DFT results

Q: What does r2SCAN+rVV10 on rescaled r2SCAN geometries give for fluorine trapped by the nitrogen vacancy in NbN [P-6m2] (remark: not checked against measurements)?
A: The log10 of the vacancies per host atom needed to trap half of the F (100 °C) is -53.8, the log10 of the vacancies per host atom needed to trap half of the F (400 °C) is -30.2 and the log10 of the vacancies per host atom needed to trap half of the F (800 °C) is -19.2.

Task: estimate the DFT (r2SCAN) result for fluorine trapped by the carbon vacancy in TiC [Fm-3m] (remark: not checked against measurements).
Answer: log10 of the vacancies per host atom needed to trap half of the F (100 °C) -50.0, log10 of the vacancies per host atom needed to trap half of the F (400 °C) -27.5 and log10 of the vacancies per host atom needed to trap half of the F (800 °C) -17.0

Q: What does r2SCAN+rVV10 on rescaled r2SCAN geometries give for F bound to a monovacancy in Nb [Im-3m] (remark: not checked against measurements)?
A: The log10 of the vacancies per host atom needed to trap half of the F (100 °C) is -23.1, the log10 of the vacancies per host atom needed to trap half of the F (400 °C) is -13.0 and the log10 of the vacancies per host atom needed to trap half of the F (800 °C) is -8.3.